PBEsol+DMFT run on KRhTe₂ (space group R3̄m, no. 166) finished: computed E_gap = 0.71 eV